Calculated properties

* PdSb₂ (palladium diantimonide) (space group Pa3̄): r²SCAN shear modulus μ 37.2 GPa, modulus of elasticity 98.8 GPa, Poisson's ratio 0.33, density ρ 8.37 g/cm^3, bulk modulus B 96.0 GPa, universal anisotropy index A^U 0.84 [lab value: density = 8.625 g/cm³ (pyrite, 298 K)]